Computed values

r²SCAN predicts that C on N's site next to S on N's site in wurtzite AlN (P63mc) (charge +1, Cs symmetry) has an average distance between the defect C atom and 3 neighboring Al atoms of 1.932 angstrom and a net spin magnetic moment of 1 μ_B.